Within r²SCAN, a (100)-oriented orthorhombic Ba4BiI5 surface (#71) (5.2 Å film) is found to have a mean nearest-neighbour distance of 3.366 Å, a film thickness measured between the outermost atomic centers of 3.139 Å and a shortest interatomic distance d_min of 3.250 Å.